Ba1 Cr1 Mo1 Te4 (#2) / r²SCAN / largest atomic magnetic moment: 3.20 Bohr magnetons / μ_0M_s: 0.00 T / min(E_non-FM) − E_FM: -33 meV per magnetic atom
Ba1 Ni3 Se4 (#7) / r²SCAN / ΔE_f: -0.80 eV atom⁻¹